Computed values

## tetragonal polymorph of ZrO2 (P42/nmc) with titanium replacing 12.5% of the host cations, epitaxial constraint: polar phase (001), biaxial strain -2%, orientation of lowest energy for this phase, 1 SQS, Zr28Ti4O64
r2SCAN results
remark: not checked against measurements; the tetragonal cell is distorted, and is tetragonal only on average
shortest edge of the pseudocubic cell: 4.929 Å
middle edge of the pseudocubic cell: 5.140 Å
longest edge of the pseudocubic cell: 5.189 Å

## vacancy-compensated Ca-doped HfO2 (monoclinic, P21/c) with 3.12% Ca on cation sites and 1.56% vacancies on O sites, epitaxial constraint: polar phase (001), biaxial strain +3%, orientation of lowest energy for this phase, 1 SQS, Hf31CaO63
r2SCAN+rVV10 results
remark: not checked against measurements
shortest edge of the pseudocubic cell: 5.086 Å
middle edge of the pseudocubic cell: 5.172 Å
longest edge of the pseudocubic cell: 5.392 Å

## P42/nmc HfO2 containing 3.12 cation% Al, 3.12 cation% Sc and compensating vacancies on 1.56% of O sites, cell and ions relaxed to zero stress, single Hf30AlScO63 SQS cell
r2SCAN+rVV10 results
remark: not checked against measurements; the tetragonal cell is distorted, and is tetragonal only on average
shortest edge of the pseudocubic cell: 5.052 Å
middle edge of the pseudocubic cell: 5.071 Å
longest edge of the pseudocubic cell: 5.165 Å

## antipolar orthorhombic (Pbca) ZrO2 with Er on 18.8% of the cation sites and compensating vacancies on 4.69% of the O sites, stress-free, one quasi-random Zr26Er6O61 cell
PBEsol results
remark: not checked against measurements; the antipolar phase is strongly distorted; a more distorted form of the stress-free antipolar phase is lower
shortest edge of the pseudocubic cell: 5.086 Å
middle edge of the pseudocubic cell: 5.143 Å
longest edge of the pseudocubic cell: 5.237 Å

## t-ZrO2 (space group P42/nmc) with uncompensated vacancies on 6.25% of the O sublattice, Zr32O60 supercell, cell shape and volume relaxed to zero stress
LDA results
remark: not checked against measurements
shortest edge of the pseudocubic cell: 5.020 Å
middle edge of the pseudocubic cell: 5.020 Å
longest edge of the pseudocubic cell: 5.092 Å

## Pbca Hf0.5Zr0.5O2 with 6.25% W on the cation sublattice and 3.12% of the cation sites left vacant for charge compensation, cell and ions relaxed to zero stress, single Zr15Hf14W2O64 SQS cell
LDA results
remark: not checked against measurements
shortest edge of the pseudocubic cell: 4.961 Å
middle edge of the pseudocubic cell: 5.002 Å
longest edge of the pseudocubic cell: 5.185 Å

## Lu-substituted Pbca Hf0.5Zr0.5O2 (antipolar orthorhombic), Lu/(all cations) = 12.5%, compensating O vacancy site fraction = 3.12%, cell and ions relaxed to zero stress, single Hf14Zr14Lu4O62 SQS cell
r2SCAN results
remark: not checked against measurements
shortest edge of the pseudocubic cell: 5.074 Å
middle edge of the pseudocubic cell: 5.121 Å
longest edge of the pseudocubic cell: 5.244 Å

## oxygen-deficient antipolar Pbca ZrO2 with cation fractions of 6.25% Al and 6.25% Gd compensated by vacancies at 3.12% of the oxygen positions, cell and ions relaxed to zero stress, single Zr28Al2Gd2O62 SQS cell
PBEsol results
remark: not checked against measurements
shortest edge of the pseudocubic cell: 5.052 Å
middle edge of the pseudocubic cell: 5.079 Å
longest edge of the pseudocubic cell: 5.212 Å